According to ωB97M-V/SMD//B3LYP-D4, the second transition state in the aqueous cleavage of the Si-O bond of SiF3-OGe(OH)3 (a cluster model of SiGe's oxide) by HF with H3O⁺ (3 further explicit waters, etchant at 1 mol/L, its parts already together, associative path; at this point: Si-O forms) has a Si(central)–O(leaving) Wiberg index of 0.59, an intrinsic atomic orbital partial charge on the central silicon atom of 2.04 e, an IAO partial charge of the leaving oxygen atom of -0.93 e and a Wiberg bond index of the forming Si–O bond of 0.07.
According to RPBE on r²SCAN geometries, vacancy-mediated cobalt diffusion in cubic hafnium nitride (HfN) (Fm-3m, No. 225) (on Hf's site, paired with a vacancy of Hf) (remark: not checked against measurements) has a solute–vacancy binding energy (positive = attractive) of 0.07 eV.
According to r²SCAN+rVV10, the reaction Al-O + H2O → Al-OH + H-O of one molecule with one Al-O bond in amorphous HfAl2O5 (at one 1.71 Å bond picked for a low transition state, with the attacked Al bonded to 4 O, and the leaving O to 2 Al and 1 Hf at angles of 123° and 128° to the bond) (remark: this method missed its lab check on reaction energies; a learned potential made the glass; other bonds change too; the search is unsure in glasses with a metal; the attacked bond doesn't fully break) has an overall reaction energy from the free gas molecule and guest-free glass to the product (negative if downhill) of -0.04 eV.
According to optB88-vdW//rev-vdW-DF2, an adlayer of NH3 on Si-terminated PtSi(011) (axes b < a < c) (1.58 nm² cell) (remark: not checked against measurements) has an integral adsorption energy per adsorbate at 0.6 nm⁻² (negative if bound) of -1.15 eV, an integral adsorption energy per adsorbate at 2.5 nm⁻² (negative if bound) of -0.95 eV, an integral adsorption energy per adsorbate at 3.8 nm⁻² (negative if bound) of -0.71 eV and an integral adsorption energy per adsorbate at 5.1 nm⁻² (negative if bound) of -0.55 eV.
At the r²SCAN+rVV10 level, a full inhibitor layer of butanethiol (bound by BuSH + NH2* → C4H9S* + NH3) on a-Si3N4 surface bearing 4.3 NH2 groups and 4.3 NH groups per nm² (1.16 nm² cell, 2.6 molecules per nm²) (remark: one patch of a glass that a learned potential made; the slab has a lower form; this layer may not form) shows a highest occupied level of the slab relative to vacuum of -5.03 eV and a lowest unoccupied state of the slab, referenced to vacuum of -0.93 eV.
According to optB88-vdW//rev-vdW-DF2, CF3C(O)CCOH on Ir(211) (remark: the same calculation in rev-vdW-DF2 missed its lab check) has an adsorption energy ΔE_ads (exothermic negative) of -4.22 eV and an E_f (vs. H2O(g), CH4(g), HF(g), H2(g)) of 5.80 eV.
At the ωB97X-D3(BJ) level, the product complex of the gas-phase reaction Hf(CH3)2Cp2 + SiH(OSiH3)3 → HfH(CH3)2Cp + Si(OSiH3)3(cyclo[CHCHCHCHCH]) (singlet; second reactant: a molecular model of a hydride; surface modeled: silica) shows a separation of the silicon and carbon atoms between which the reaction forms a bond of 1.87 Å and a Mayer bond order of the Si–C bond formed in the reaction of 0.99.
At the PBE0-D3(BJ)//ωB97X-D3(BJ) level, Ru(CO)2⁻ formation through loss of neutral NH3 in DEA to gaseous Ru(CO)2(NH3) (remark: not checked against measurements) shows a 0 K thermochemical limit for the reaction of 0.05 eV.